Computed values

PET-OMat-S (machine-learned potential) gives In12Mn [No. 204] (under 1 GPa) an atomic volume of 25 Å³ per atom.
PET-OMat-S (machine-learned potential) predicts that PdMo5TiTa [No. 71] (remark: without LO-TO splitting) has a maximum zone-center phonon frequency (no LO-TO splitting) of 270 cm-1.
PBEsol0 gives In4TlI5 [No. 166] a calculated bandgap of 2.2 eV.
DFT (PBEsol) gives Na2PdO3 [C2/m] a Debye characteristic temperature from elastic data of 503.2 K.
HSE06+D3(BJ) gives C32H34N2O2Te2 [No. 2] (remark: doubtful: it includes the strain energy of another functional's geometry) an enthalpy of formation of -0.1 eV/atom.
r2SCAN+D3(BJ) gives GeP [P-3m1] (remark: doubtful: it relaxed to a cell whose proportions differ from the given one's by over 8%) a K0 of 37 GPa.
r2SCAN-L gives PdCoZr4P2 [No. 6] a N(E) within ~0.2 eV of EF of 0.688 states/eV per atom.
r2SCAN+rVV10 gives Pt2Zr2Te3Se5 [No. 6] (uniaxial strain ∥ [010]: +0.8%) a lattice parameter a of 6.654 Å, a cell length b of 3.884 Å, a lattice parameter c of 11.94 Å, a theoretical density of 7.265 g/cc, a mean nearest-neighbour distance of 2.659 Å and a minimum first-shell distance around Pt of 2.571 Å.
DFT (PBEsol) predicts that Bi2NaLiTe4 [No. 65] has a N(E) within ~0.4 eV of EF of 0.470 states/eV per atom and an energy relative to the P2/m ordering of 82.56 meV per atom.
PET-OMAD-S (machine-learned potential) gives Cu2HgGeSeS2Te [Cm] an atomic volume of 22 Å³ per atom.
r2SCAN meta-GGA gives Ni2MgCl6 [No. 12] a magnetization M of 0.4 μ_B/atom.
r2SCAN meta-GGA predicts that Nb5CN4 [No. 166] has a N(E) within ~0.2 eV of EF of 0.399 states/eV per atom.